We ran r2SCANh on Ca₂AlNbO₆ (I4/m, no. 87) and found that its E_form is -3.3 eV atom⁻¹.
We ran r²SCAN on NaFeCr₂O₈ (C2/m, no. 12) and found that its mean atomic volume is 13 Å3/atom.
When CrTiOsO₆ (P4₂nm, no. 102) is calculated with r2SCAN+U, the density is 6.81 g/cm^3.
When KZn4As3 (Cmcm) is calculated with PET-MAD, harmonic (on a structure that the potential relaxed and DFT didn't), the lowest Γ-point optical phonon frequency from a machine-learned potential (negative if imaginary) is 43 1/cm, the highest Γ-point phonon frequency without LO-TO splitting (machine-learning potential) is 235 1/cm, the lowest phonon frequency at cell-doubling wavevectors from a machine-learning potential (negative if imaginary) is 13 1/cm, the largest imaginary phonon frequency from a machine-learning potential (given as negative, 0 if none) is 0 1/cm, the MLIP maximum phonon frequency is 241 1/cm and the average phonon frequency from a machine-learning interatomic potential is 128 1/cm.